DFT results

Within HSE06, Mg2Zn3O5 (Cm) (on the lattice of Cd2Zn3O5) is found to have a lowest q = 0 optical phonon frequency ν$_{opt}$ (minus sign if imaginary) of 115.8 cm-1. NaSr$_2$LaSe$_4$ (P2/m, no. 10) was studied in PBEsol, where its lowest q = 0 optical phonon frequency ν$_{opt}$ (minus sign if imaginary) equals 60.99 cm-1, its average ε$_∞$ equals 5.878 and its directionally averaged long-wavelength refractive index equals 2.425.